First-principles data

Co3MnNi3Pt [P-4m2] by MACE-MPA-0 (machine-learned potential) => formation energy per atom 0.0 eV atom⁻¹
As2B3GaN2 [R3m] by rev-vdW-DF2 => formation energy per atom -0.1 eV atom⁻¹
GeP2Pb [P3m1] by PBE (remark: doubtful: it includes the strain energy of another functional's geometry) => formation energy per atom 0.1 eV atom⁻¹
Al3GaS6 [R3] by WC => atomic volume 18 Å3/atom